Computed values

Within HSE06 on r2SCAN geometries, an O atom (bonded to 1 In, 1 Ga and 1 Zn; 2.87 Å from the defect) at interstitial H (charge -1; as a hydroxyl; nearest metals Ga at 2.4 Å, In at 2.7 Å, Ga at 2.7 Å, In at 2.9 Å and Ga at 3.2 Å) in a-InGaZnO4 (cooling rate 3 K/ps) (remark: such values missed their lab check; a learned potential made the glass; it may ionize in a larger cell; metals trap two of the electrons, and in HSE06 such forms are almost never as stable as charge +1) is found to have a ¹⁷O quadrupolar coupling constant C_Q of 5.43 MHz.